Calculated properties

MgZnSe$_2$ (magnesium zinc selenide) [P$\bar{4}$m2], substitutional palladium on the magnesium site (Pd$_\text{Mg}$), alloy with an ordered atomic arrangement by r2SCAN+rVV10 (remark: this charge state isn't settled) → r$_{min}$(Pd–Se), charge state q = +1 2.51 Å, palladium displacement from the lattice site in the +1 charge state 0.01 Å
reaction Ir(acac)(CO)2(g) + 27/2 O3(g) → Ir(s) + 7 CO2(g) + 27/2 O2(g) + 7/2 H2O(g), acac: acetylacetonate by ωB97M-V with measured sublimation enthalpies (remark: this method missed its lab check) → enthalpy change of the reaction at 298 K -55.40 eV
amorphous indium-gallium oxide (1:2 In:Ga), O atom (bonded to 2 In and 1 Ga; 3.14 Å from the defect) at an O vacancy (charge 0; the missing O was bonded to 2 In and 1 Ga; nearest metals Ga at 1.4 Å, In at 2.1 Å, In at 2.5 Å, Ga at 2.9 Å and Ga at 3.3 Å) by LAK on r2SCAN geometries (remark: such values missed their lab check; a learned potential made the glass) → ¹⁷O quadrupolar coupling constant C_Q 4.02 MHz
reaction Ru(CH2CHCHCH2)(PhEt)* → Ru(PhEt)* + CH2CHCHCH2* on Ru(0001) precovered with 7.5 O per nm², 1.59 nm² cell, PhEt: ethylbenzene by harmonic transition-state theory on RPBE//rev-vdW-DF2 (remark: the barrier may be far too high, as the path may not begin at the reactant's lowest pose; DFT didn't follow the whole path; the saddle is mainly another motion than the bond's breaking; may be too fast, as any rise to the separated fragments isn't counted) → base-10 logarithm of the reaction probability per incident gas molecule at 300 °C, if not blocked by the layer -27.0
amorphous indium-zinc oxide (2:1 In:Zn), O atom (of a hydroxyl; neighbours Zn at 2.10 Å (which has 4 O), In at 2.15 Å (5 O), In at 2.23 Å (5 O); H at 1.016 and 2.27 Å; 1.02 Å from the defect) at two interstitial H from a split H2 (charge 0; as one H on metal and a hydroxyl; the metals nearest to either H are Zn at 1.8 Å, In at 2.0 Å, Zn at 2.5 Å, In at 2.6 Å and In at 2.6 Å) by HSE06 ΔSCF on r2SCAN geometries (remark: a learned potential made the glass) → O 1s XPS binding energy shift vs. the mean over O atoms in the defect-free film 2.04 eV
rutile SnO$_2$, magnesium at an interstitial site (Mg$_\text{i}$), in the q = +2 charge state by DFT-PBEsol → Mg–O distance to the 2 nearest O neighbors 1.91 Å, Mg–O bond-stretching force constant (2 nearest O neighbours) 9.2 eV/Å², d(Mg–O) for the 3rd–6th nearest O atoms 2.13 Å, radial force constant per pair for the 3rd to 6th shortest Mg–O distances 1.1 eV/Å²
gaseous PtF5, name: platinum pentafluoride by G0W0@ωB97X-D3(BJ)//ωB97X-D3(BJ) (remark: not checked against measurements) → BE of occupied level 1 (levels counted from the highest, degeneracies grouped) 13.5 eV, BE of occupied level 2 (levels counted from the highest, degeneracies grouped) 13.7 eV, BE of occupied level 3 (levels counted from the highest, degeneracies grouped) 14.3 eV, BE of occupied level 4 (levels counted from the highest, degeneracies grouped) 14.9 eV, BE of occupied level 5 (levels counted from the highest, degeneracies grouped) 15.3 eV, BE of occupied level 6 (levels counted from the highest, degeneracies grouped) 15.7 eV
amorphous In-Zn oxide (In:Zn = 5:1), In atom (neighbours O at 2.10, 2.12, 2.16, 2.17, 2.18 and 2.37 Å; nearest metal Zn at 3.14 Å), defect-free, quenched sample 6 by r2SCAN ΔSCF (remark: not checked against measurements; a learned potential made the glass) → In 3d XPS binding energy shift vs. the mean over In atoms in the defect-free film -0.39 eV